diamond (carbon), B–S defect pair (B(C)–S(C)), charge 0, spin 1/2, about Cs symmetry, nucleus: C with 4 C at 1.53 to 1.56 Å, 2.47 Å from the atom with the most spin, mean of 2 alike
functional: HSE06
A_iso(¹³C): 42.3 MHz
anisotropic ¹³C HFC A_aniso (A∥ = A_iso + 2A_aniso): 0.95 MHz
Voronoi spin population of the atom: 0.021 electrons
site-projected net spin of s character (PAW sphere): 0.005 electrons
site-projected net spin of p character (PAW sphere): 0.001 electrons

4H-SiC [P63mc], Rh on Si's site, 4H polytype, charge -2, spin 3/2, on the hexagonal site of Si, about C3v symmetry, nucleus: C with 4 Si at 1.87 to 1.91 Å, 4.79 Å from the atom with the most spin, mean of 3 alike
functional: HSE06
A_iso(¹³C): 3.37 MHz
anisotropic ¹³C HFC A_aniso (A∥ = A_iso + 2A_aniso): 0.43 MHz
Voronoi spin population of the atom: 0.011 electrons
site-projected net spin of s character (PAW sphere): 0.001 electrons
site-projected net spin of p character (PAW sphere): 0.005 electrons

monoclinic HfO2 [P21/c], C on O's site next to Ta on Hf's site, charge -2, spin 1/2, on the O site with 4 Hf at a mean 2.20 Å, about C1 symmetry, nucleus: C with 1 Ta at 2.03 Å and 3 Hf at 2.14 to 2.19 Å, part of the defect, 2.03 Å from the atom with the most spin
functional: r2SCAN on HSE06 geometries
remark: in a test radical the isotropic part was over 25% off the all-electron value
A_iso(¹³C): -11.2 MHz
anisotropic ¹³C HFC A_aniso (A∥ = A_iso + 2A_aniso): 2.84 MHz